First-principles data

alpha-FeSO4 (Cmcm), neutral O vacancy (2-fold site), 36-atom cell, from the pure elements / r2SCAN+rVV10 (remark: doubtful: it includes the strain energy of another functional's geometry) / formation energy E_f: 2.94 eV
In₄TeSe₂S (Pm, no. 6), Ge dopant on an In site (Ge_{In}) (site 4 of 8), substitution level 1/16 / rVV10 / substitution energy E_sub: 1.23 eV